- RbTl2ScBr6 [R-3]: r2SCAN+rVV10 electrons per atom (filled shells, Rb 4p) 6.0, band centre from the valence band top (filled shells, Rb 4p) -9.37 eV, electrons per atom (filled shells, Tl 6s) 2.0, band centre from the valence band top (filled shells, Tl 6s) -3.32 eV, electrons per atom (filled shells, Tl 6p) 0.8, electrons per atom (filled shells, Sc 3d) 1.5
- tetragonal Y2Ir3ZnSi4 [#115]: r2SCAN resistivity times mean free path along worst axis 37.2 ×10⁻¹⁶ Ω m²
- orthorhombic Ba3Ag2Au3 [#63]: r2SCAN states at the Fermi level per eV per atom of its element (Ba 5d) 0.57, states at the Fermi level per eV per atom of its element (Ag 4d) 0.027, states at the Fermi level per eV per atom of its element (Au 5d) 0.037
- orthorhombic Ho3Rh3Ga8 [#71]: r2SCAN reflectance (450 nm) 50 %, reflectance (550 nm) 51 %, reflectance (633 nm) 53 %, reflectance (650 nm) 52 %
- monoclinic Y2CrCoSi2C [#8]: r2SCAN band centre from the Fermi level (filled shells, Si 3p) -3.10 eV, electrons per atom (filled shells, C 2p) 3.2, band centre from the Fermi level (filled shells, C 2p) -3.58 eV
- rhombohedral CuNiFe2Cr8S16 [#160]: r2SCAN gap slope with pressure 0.3 meV/GPa, calculated gap slope with log volume -0.03 eV, log moment slope with log volume 0.54, hydrostatic bulk modulus 93.9 GPa
- tetragonal MoMnAl [#107]: r2SCAN energy of formation -0.13 eV per atom
- cubic V6CoGa [#200]: r2SCAN plasma frequency 3.07 eV, rms Fermi velocity 1.94 ×10⁵ m/s, resistivity times mean free path 11.4 ×10⁻¹⁶ Ω m²
- Na3UGe2Se6 [C2/m]: r2SCAN+rVV10 sizes of spin moments (with spin-orbit coupling, U) 1.22 μB
- HgAlTeBr [P3m1]: r2SCAN+rVV10 hole mass (in the ab plane) 1.2 m_e, hole mass (along c) 1.1 m_e
- orthorhombic AgSeO4 [#62]: r2SCAN mean spins with what they induce (Ag) 0.60 μB
- YbPt(CO3)2 [P-1]: r2SCAN sizes of spin moments (with spin-orbit coupling, Yb) 0.22 μB, sizes of spin moments (with spin-orbit coupling, Pt) 0.17 μB, net spin moment (with spin-orbit coupling) 0.09 μB per formula unit
- hexagonal Mg2Ni3In [#194]: r2SCAN quadrupole coupling size (Ni) 12.3 MHz, highest NQR line (Ni) 6.21 MHz, field gradient Vzz (In) -14.9 ×10²¹ V/m², field gradient's asymmetry (In) 0.00, quadrupole coupling size (In) 279 MHz, highest NQR line (In) 46.5 MHz
- trigonal Ti10Sb6P [#162]: r2SCAN volume 18.1 Å³ per atom
- tetragonal LaIr4Ge2 [#136]: r2SCAN electrons per atom (filled shells, La 5d) 2.3, band centre from the Fermi level (filled shells, La 5d) -3.35 eV, electrons per atom (filled shells, La 4f) 0.2, band centre from the Fermi level (filled shells, La 4f) -2.08 eV, electrons per atom (filled shells, Ir 5d) 7.9, band centre from the Fermi level (filled shells, Ir 5d) -3.43 eV
- BaW2P2 [I4/mmm]: r2SCAN states at the Fermi level per eV per atom of its element (Ba 5d) 0.31, states at the Fermi level per eV per atom of its element (W 5d) 0.73, states at the Fermi level per eV per atom of its element (P 3p) 0.088
- tetragonal Y2Ir4Ga3Ge [#115]: r2SCAN reflectance (450 nm) 53 %, reflectance (550 nm) 53 %, reflectance (633 nm) 56 %, reflectance (650 nm) 56 %
- tetragonal NaBiPd2F8 [#97]: r2SCAN electron mass (in the ab plane) 2.6 m_e, electron mass (along c) 0.92 m_e
- MnRh6Ga5 [Cmmm]: r2SCAN elastic constant (C11) 336 GPa, elastic constant (C12) 135 GPa, elastic constant (C13) 155 GPa, elastic constant (C22) 336 GPa, elastic constant (C23) 152 GPa, elastic constant (C33) 315 GPa
- orthorhombic BaSn2O3 [#52]: HSE06 calculated band gap 1.48 eV
- monoclinic SrCoPaO5 [#15]: r2SCAN+U energy above hull 124 meV/atom, density 6.07 g/cm³, formation energy with spin-orbit coupling -2.922 eV/atom
- rhombohedral CrSiTe3 [#148]: r2SCAN+rVV10 mean Bader basin volume (Cr) 12.7 Å³, mean Bader basin volume (Si) 16.3 Å³, mean Bader basin volume (Te) 36.8 Å³
- trigonal VCr3Al2C2 [#156]: r2SCAN (remark: metallic, and in good metals electrons carry most of the heat) bulk over shear modulus 1.19, longitudinal sound speed 8.05 km/s, transverse sound speed 5.07 km/s, mean sound speed 5.58 km/s, Debye temperature 737 K, minimum lattice thermal conductivity 2.0 W/(m K)
- SrNi3Ga2 [P6/mmm]: r2SCAN resistivity times mean free path along worst axis 50.9 ×10⁻¹⁶ Ω m²
- trigonal AlIr2O6 [#150]: r2SCAN nearest neighbours (Al–O) 1.86 Å, nearest neighbours (Ir–O) 1.96 Å
- monoclinic PdSe6Cl2 [#14]: r2SCAN+rVV10 nearest neighbours (Pd–Cl) 2.31 Å, nearest neighbours (Se–Se) 2.33 Å
- monoclinic CeCuMgS3 [#11]: r2SCAN electron density of states mass 0.45 m_e, effective density of conduction states at 300 K 7.5e+18 per cm³, distance to the next conduction band of its spin 0.24 eV, distance to the conduction bottom of the other spin 0.22 eV, hole mass 10 m_e, hole density of states mass 8.2 m_e
- trigonal CaMg2FeH8 [#164]: r2SCAN nearest neighbours (Fe–H) 1.55 Å, nearest neighbours (Mg–H) 1.88 Å, nearest neighbours (Ca–H) 2.48 Å
- monoclinic Pd3AgZn [#12]: r2SCAN unscreened plasma energy of free electrons 5.59 eV, least unscreened plasma energy over polarisations 4.49 eV, plasmonic quality −ε1/ε2 at 633 nm 0.40, sunlight absorbed by an opaque piece 36 %, daylight through a 10 nm film 28 %, width of hyperbolic range 0.00 eV
- monoclinic Bi5V2O12 [#5]: r2SCAN+U shifted to the HSE06 gap refractive index at 589 nm (at 3° from c) 2.63, refractive index at 589 nm (along b) 2.66, refractive index at 589 nm (nearly perpendicular to the bc plane) 2.89
- monoclinic La2Pd2Ga [#12]: r2SCAN mean Bader basin volume (La) 23.8 Å³, mean Bader basin volume (Pd) 26.0 Å³, mean Bader basin volume (Ga) 18.7 Å³
- Y2Pd [Pnma]: r2SCAN resistivity times mean free path along worst axis 34.6 ×10⁻¹⁶ Ω m²